{"formula": "baddeleyite (ZrO2)", "case": "Y–Ti complex (Y(Zr)–Ti(Zr))", "xc": "PBE0", "E(0/−1) - E_VBM [eV]": 1.09, "E(−1/−2) - E_VBM [eV]": 4.39}
{"formula": "marcasite FeTe2", "case": "I dopant on a Te site", "xc": "r2SCAN with HSE06 band edges", "remark": "further charges may be stable", "E(+1/0) - E_VBM [eV]": 1.08, "E_CBM - E(+1/0) [eV]": 0.01}
{"formula": "beta-Si3N4", "sg": "P6_3/m, hexagonal", "case": "vacancy–P complex (v(Si)–P(Si))", "xc": "r2SCAN meta-GGA", "remark": "the host may rearrange around P_Si–v_Si(-1); P_Si–v_Si can rearrange into a lower defect; v_Si can rearrange into a lower defect", "binding energy (P(Si)⁺¹ + v(Si)⁻² ⇌ (P(Si)–v(Si))⁻¹, energy cost of separating the pair) [eV]": 1.99}
{"formula": "orthorhombic ordered Hg0.5Cd0.5S", "sg": "Pmn2_1, orthorhombic", "case": "La dopant on a Hg site, at the chemical potential limit most favorable to the defect", "xc": "r2SCAN+rVV10 with HSE06 band edges", "formation energy for EF in the middle of the band gap [eV]": 0.73}
{"formula": "wurtzite GaN", "sg": "P63mc", "case": "La on Ga's site", "xc": "r2SCAN with HSE06 band edges", "E(+1/0) - E_VBM [eV]": 0.34, "E_CBM - E(+1/0) [eV]": 2.86}
{"formula": "Cr0.25Pb0.75S", "sg": "Fm-3m, cubic", "case": "substitutionally disordered alloy", "xc": "r2SCAN+rVV10", "energy of mixing [meV per atom]": 89.8, "solid-solution interaction parameter W [eV per shared site]": 0.958, "crystallographic density Dx [g/cc]": 6.92, "excess volume over the linear Vegard interpolation between end members [%]": 3.2}
{"formula": "CaCo2Ge2", "sg": "I4/mmm", "case": "(001) surface, ending in Ge over 2 Co", "xc": "r2SCAN meta-GGA", "work function [eV]": 4.69}
{"formula": "zinc-blende GaAs", "case": "As–As complex (As(Ga)–As(Ga))", "xc": "HSE06 hybrid DFT", "binding energy (p-type limit, EF = Ev, energy cost of separating the pair) [eV]": -0.88, "binding energy (EF = Ev + Eg/2, energy cost of separating the pair) [eV]": 0.06}
{"formula": "alpha-NaFeO2-type SrHfN2", "sg": "R-3m, rhombohedral", "case": "Hf-on-Sr antisite", "xc": "r2SCAN with HSE06 band edges", "remark": "further charges may be stable", "E(+2/+1) - E_VBM [eV]": 1.19, "E_CBM - E(+2/+1) [eV]": 0.00, "E(+1/0) - E_VBM [eV]": 1.19, "E_CBM - E(+1/0) [eV]": 0.00}
{"formula": "monoclinic ordered Hf0.5Zr0.5O2", "sg": "Pc, monoclinic", "case": "Ga–Ga complex (Ga(Hf)–Ga(Hf)), modeled as an ordered alloy", "xc": "HSE06 hybrid DFT", "remark": "the host may rearrange around Ga_Hf–Ga_Hf(+1); a lower state of Ga_Hf–Ga_Hf(+1) may be missing; shallow levels aren't counted", "highest stable charge state q_max [e]": 1}
{"formula": "monoclinic V12O29", "sg": "C2/m, monoclinic", "case": "(100) surface plane, half a plane of O termination above O and O", "xc": "r2SCAN meta-GGA", "sphere-integrated magnetisation of the outermost vanadium atoms [μB]": 0.01}
{"formula": "Al0.923B0.077As", "sg": "F-43m", "case": "random alloy", "xc": "HSE06 hybrid DFT", "calculated electronic band gap [eV]": 2.00}
{"formula": "Nd3CoAlS7", "sg": "P63", "case": "neutral S vacancy, site 6c at 0.1 0.57 0.28, S-rich", "xc": "r2SCAN meta-GGA", "ΔEf [eV]": 1.86}
{"formula": "orthorhombic ordered Cd0.5Zn0.5S", "sg": "Pmc2_1, orthorhombic", "case": "(010) surface plane, CdS termination above Zn", "xc": "r2SCAN meta-GGA", "Δz of surface S (positive away from the slab center) [Å]": 0.17, "Δz of surface Cd (positive away from the slab center) [Å]": -0.54}
{"formula": "tetragonal AgZn2AlTe4", "sg": "I-42m, tetragonal", "case": "(101) surface plane, half a plane of Ag termination above Te", "xc": "r2SCAN+rVV10", "Δz of surface Ag (positive away from the slab center) [Å]": -0.96}
{"formula": "monoclinic Tl3Cu3Ta2S8", "sg": "C2, monoclinic", "case": "N dopant on a S site, Wyckoff site 4c, atomic coordinates 0.17, 1.0, 0.93", "xc": "HSE06 hybrid DFT", "remark": "further charges may be stable", "E(0/−1) - E_VBM [eV]": 0.39, "E_CBM - E(0/−1) [eV]": 2.23}
{"formula": "cubic ordered Mg0.25Zn0.75Se", "sg": "P-43m, cubic", "case": "Cr dopant on a Mg site", "xc": "HSE06 hybrid DFT", "spectral width of the emission at room temperature (e⁻ capture, initial q = +1) [eV]": 0.34}
{"formula": "orthorhombic CaTi2O5", "sg": "Pbam, orthorhombic", "case": "H in an interstitial position, at the chemical potential limit most favorable to the defect", "xc": "r2SCAN with HSE06 band edges", "formation energy for EF in the middle of the band gap [eV]": 0.21}
{"formula": "monoclinic ZrNbCo2", "sg": "P2_1/m, monoclinic", "case": "(100) surface plane, ZrNb termination above 2 Co", "xc": "r2SCAN meta-GGA", "Δz of surface Zr (positive away from the slab center) [Å]": -0.03, "Δz of surface Nb (positive away from the slab center) [Å]": -0.12}
{"formula": "rhombohedral ordered Ga0.25Al1.75O3", "sg": "R-3, rhombohedral", "case": "(10-11) surface plane, 4 O termination above 4 Al", "xc": "r2SCAN meta-GGA", "height of occupied surface states above the valence-band maximum (VBM) [eV]": 0.72, "onset of empty surface states below the bulk CB edge [eV]": 0.89, "azimuthally averaged tensile surface stress [N/m]": 0.6}
{"formula": "tetragonal Sr4Ti3IrO12", "sg": "P4/m, tetragonal", "case": "(001) surface plane, Ti2O4 termination above Sr2O2 and, on the other side, Sr2O2 termination above TiIrO4", "xc": "r2SCAN meta-GGA", "γ_avg [J m⁻²]": 1.24, "azimuthally averaged mean surface stress (tensile > 0) [N/m]": 1.0}
{"formula": "cubic Ti3TaN", "sg": "Pm-3m, cubic", "case": "(111) surface plane, half a plane of N termination above Ti3Ta", "xc": "r2SCAN meta-GGA", "work function [eV]": 4.47}
{"formula": "wurtzite AlN", "sg": "P63mc", "case": "Be on Al's site", "xc": "r2SCAN with HSE06 band edges", "remark": "further charges may be stable", "ZPL energy for electron capture by the 0 charge state [eV]": 4.32, "relaxation energy E_rel (electron capture, initial charge 0) [eV]": 1.13, "mean energy of the phonons coupled to electron capture by a center of charge 0 [meV]": 64, "lower bound to the Huang-Rhys S factor for electron capture at a centre in charge state 0": 17.6, "classical electron capture barrier for charge state 0 [eV]": 2.24, "free-to-bound emission peak (radiative electron capture, initial q = 0) [eV]": 3.18}
{"formula": "monoclinic LiPrO2", "sg": "P2_1/c, monoclinic", "case": "Li-on-Pr antisite", "xc": "r2SCAN with HSE06 band edges", "remark": "further charges may be stable", "non-4f unpaired-electron count for net charge 0": 0.00, "non-4f unpaired-electron count for net charge -1": 1, "non-4f unpaired-electron count for net charge -2": 0.00}